Compound; Space group; Theory; Remark; Elastic constant C44 [GPa]; Poisson's ratio (Hill average); Longitudinal speed of sound in a polycrystal [km/s]; Transverse speed of sound in a polycrystal [km/s]; Elastic Debye temperature [K]
NaLiTeF6; P312; WC; doubtful: the cell is unstable against strain in DFT; 15.88; 0.316; 3.892; 2.018; 280.6